{"formula": "HfZr", "sg": "P-6m2", "case": "-4.5% biaxial strain in the (0001) plane, other dimensions held", "xc": "DFT (PBEsol)", "density of states within about 0.2 eV of the Fermi level [states/eV per atom]": 0.996, "mean Fermi velocity [10⁵ m/s]": 3.376, "energy relative to the unstrained cell [meV/atom]": 72.35, "mean in-plane stress, positive in tension [GPa]": -12.45}